With G₀W₀@r²SCAN, we obtain for monoclinic NaSbS$_2$ a computed E$_g$,dir − E$_g$ (G0W0, no excitonic effects) of 0.02 eV. With G₀W₀@r²SCAN, we obtain for LiPb$_2$Br$_5$ in C2/c a computed E$_g$,dir − E$_g$ (G0W0, no excitonic effects) of 0.14 eV. With G₀W₀@r²SCAN, we obtain for KAlMo$_2$O$_8$ in P-3m1 a computed E$_g$,dir − E$_g$ (G0W0, no excitonic effects) of 0.00 eV. With G₀W₀@r²SCAN, we obtain for CsAu(OH)$_2$ in P1 a computed E$_g$,dir − E$_g$ (G0W0, no excitonic effects) of 0.27 eV.